Simulation summary

We ran r2SCAN meta-GGA on CaNi4B (P6/mmm) and found that its mass density is 6.48 g/cm^3, its E_hull (compound itself excluded from the hull) is -6 meV atom⁻¹, its crystal binding energy relative to isolated atoms is 4.76 eV atom⁻¹ and its density of states at the Fermi level is 0.52 per eV per atom.

We ran HSE06 hybrid DFT on monoclinic NaAs (P2₁/c, no. 14) and found that its computed E_g^dir is 1.27 eV and its computed band-gap energy (incl. SOC) is 1.21 eV.

When Al2SnSe4 (Cccm) is calculated with DFT (PBEsol), the formation enthalpy is -0.7 eV atom⁻¹.

When a (001)-oriented orthorhombic IrPd₂BiSbTe surface (Pnma, no. 62) is calculated with DFT (PBEsol), the surface energy σ is 0.7 J m-2.

We ran r2SCAN+U+rVV10 on Cu(NO3)2 (P-1) (remark: the magnetic order is undecided) and found that its largest atomic magnetic moment is 0.70 Bohr magnetons, its magnetic polarization J is 0.10 T and its FM stabilisation energy against the most favourable competing order is 0.0 meV per magnetic atom.

We ran r2SCAN+rVV10 on monoclinic Li₄CdGe₂Te₃Se₄ (C2, no. 5) and found that its magnetic moment per atom is 0.0 Bohr magnetons per atom.

We ran r2SCAN+rVV10 on a (010)-oriented orthorhombic Y₃Si₄ surface (Cmcm, no. 63) and found that its work function is 4.9 eV.

We ran r2SCAN meta-GGA on NiAs-type PtSn (P6₃/mmc, no. 194) and found that its mass density is 12.82 g/cm^3, its crystal binding energy relative to isolated atoms is 5.04 eV atom⁻¹ and its density of states at the Fermi level is 0.344 per eV per atom. When it is measured, the density is 13.18 g/cm³ (niggliite, nickeline group).

We ran r2SCAN meta-GGA on trigonal Zr₄Fe₆AlSi (P3̄m1, no. 164) and found that its mean formation energy of a set of vacancies is 2.82 eV.

When hexagonal ZrPdZn (P6₃/mmc, no. 194) is calculated with r2SCAN meta-GGA, the formation enthalpy is -0.6 eV atom⁻¹.

When tetragonal NiAs₂O₄ (P4₂/mbc, no. 135) is calculated with r2SCAN+U+rVV10, the computed E_g is 3.1 eV.

We ran HSE06 hybrid DFT on triclinic Bi₂O₃ (P1̄, no. 2) and found that its computed E_g is 3.5 eV. As measured, Bi2O3 (α, monoclinic, P21/c) has a band gap of 2.8 eV.

We ran r2SCAN meta-GGA on a (112)-oriented tetragonal TaBO₄ surface (I4₁/amd, no. 141) and found that its surface energy σ is 1.1 J m-2.

We ran r2SCAN+rVV10 on Ag2Ga2TeSe3 (C2) and found that its hydrogenic donor ionization energy E_D is 11.0 meV, its donor Bohr radius is 59.9 Å and its static dielectric constant for point-charge screening is 11.0.

We ran r2SCAN meta-GGA on monoclinic BaSr₄Ni (C2/c, no. 15) and found that its mass density is 3.14 g/cm^3, its E_hull (compound itself excluded from the hull) is 55 meV atom⁻¹, its crystal binding energy relative to isolated atoms is 2.28 eV atom⁻¹ and its density of states at the Fermi level is 0.80 per eV per atom.

We ran r2SCAN+U on trigonal Lu₂MoO₆ (P321, no. 150) and found that its formation enthalpy is -3.1 eV atom⁻¹.